formula  symmetry  theory  remark  AgHg3SbO6–AgHg3BiO6 mixing energy (R-3c endmembers as reference) [meV/atom]
Ag2Hg6BiSbO12  R-3, #148  PBEsol  doubtful: the cell and its end members may not have kept one structure  1.039